{"compound": "6-layer WS2 multilayer with the stacking sequence AbA CaC AbA CaC AbA BcB", "system": "site letters run upward through the stack, cations lowercase and anions uppercase", "method": "rev-vdW-DF2", "remark": "not checked against measurements", "van der Waals gap between the facing atomic planes of layers 1 and 2 from the bottom [Å]": 3.052, "van der Waals gap between the facing atomic planes of layers 2 and 3 from the bottom [Å]": 3.051, "van der Waals gap between the facing atomic planes of layers 3 and 4 from the bottom [Å]": 3.051, "van der Waals gap between the facing atomic planes of layers 4 and 5 from the bottom [Å]": 3.051, "van der Waals gap between the facing atomic planes of layers 5 and 6 from the bottom [Å]": 3.051}